Simulation summary

Si2(a) → 2 Si(a) over Mo(110) / rev-vdW-DF2 (remark: not checked against measurements) / ΔE_rxn (species adsorbed separately): 0.06 eV
amorphous HfO2 with 6.7 OH/nm², reaction [C5H9O2]* + HfCp(NMe2)3 → NMe2* + [C5H9O2]Hf(C5H5)(NMe2)2* (HfCp(NMe2)3 = (cyclopentadienyl)tris(dimethylamido)hafnium) at a full inhibitor layer of pivalic acid (bound by tBuCOOH + OH* → C5H9O2* + H2O; 3.3 per nm²), less one molecule per cell,, 1.19 nm² cell / HSE06-D3(BJ)//r2SCAN+rVV10 (remark: not checked against measurements; a product has no bond to the surface, and might desorb; one patch of a glass that a learned potential made) / reaction energy with the products still adsorbed, referenced to the separated reactants: -1.00 eV
loss of one H atom from adsorbed H2O to the Ru(10-11) surface, leaving OH* and H* / rev-vdW-DF2 (remark: not checked against measurements) / ΔE_rxn (species adsorbed separately): -0.82 eV
the reaction CH3NCH2* → CH3NCH* + H* on Si-terminated hexagonal MoSi2(10-11) / r2SCAN+rVV10//rev-vdW-DF2 (remark: not checked against measurements) / ΔE_rxn (species adsorbed separately): -0.12 eV
H-terminated Si(100)-(2×1), one H per surface dimer atom, reaction MoCl5 → MoCl5* (in which the surface's Si-Si bond parts), 1.18 nm² cell / HSE06-D3(BJ)//r2SCAN+rVV10 (remark: not checked against measurements; other bonds change too) / reaction energy with the products still adsorbed, referenced to the separated reactants: -0.87 eV
breakup of surface-bound CH3CH2CH into surface-bound CH3CH2C and H fragments on (021)-oriented, Si-terminated C49 TiSi2 (crystal axes chosen so that a < c < b) / rev-vdW-DF2 (remark: not checked against measurements) / ΔE_rxn (species adsorbed separately): -0.31 eV
SiICH2CHCH2* → CH2CHCH2* + SiI* on Co/Si-terminated CoSi(100) / optB88-vdW//rev-vdW-DF2 (remark: not checked against measurements) / ΔE_rxn (species adsorbed separately): 0.16 eV
clean Si(001)-2×1, strained by +3.0% in its plane, reaction C (second layer) + Si (top layer) → C (top layer) + Si (second layer) (direct exchange between the top two layers; the two bonded atoms swap places directly, with no adatom or vacancy to help), 2.51 nm² cell / HSE06-D3(BJ)//r2SCAN+rVV10 (remark: not checked against measurements; a bare dimer is flat rather than buckled in some state; its electronic state is in doubt; on this stretched face a flat dimer may be lower; the surface rearranged as it relaxed) / net energy change on reaction, ΔE: -0.78 eV
bare Cu(111), reaction C2H5S* → C2H5* + S* at a full inhibitor layer of ethanethiol (bound by EtSH → C2H5S* + ½ H2; 6.1 per nm²), 1.48 nm² cell / r2SCAN+rVV10 (remark: this method missed its lab check on layers' densities and losses; the products may lie far above their lowest places) / reaction energy to the adsorbed products: 0.70 eV
the reaction Al(CH3CH(CH3)O)(CH3)* → Al(CH3)* + CH3CH(CH3)O* on Al-terminated Al3Ti(110) / RPBE//rev-vdW-DF2 (remark: this method puts whole depositions too far uphill) / ΔE_rxn (species adsorbed separately): 0.32 eV
reaction cyclo[CCHCHCHCH]* → CHCHCHCHC* on Ru/Si-terminated CsCl-type RuSi(110) / optB88-vdW//rev-vdW-DF2 (remark: not checked against measurements; the surface itself rearranges) / ΔE_rxn (species adsorbed separately): 0.01 eV
TiN (100), bare, reaction Mo(NtBu)2(NMe2)2 → Mo(NtBu)2(NMe2)* + NMe2* (Mo(NtBu)2(NMe2)2 = bis(tert-butylimido)bis(dimethylamido)molybdenum) at a full inhibitor layer of acetylacetone (enol) (bound by Hacac → C5H7O2* + ½ H2; 3.4 per nm²), less one molecule per cell,, 1.78 nm² cell / rev-vdW-DF2//r2SCAN+rVV10 (remark: not checked against measurements; a product has no bond to the surface, and might desorb) / reaction energy with the products still adsorbed, referenced to the separated reactants: 0.29 eV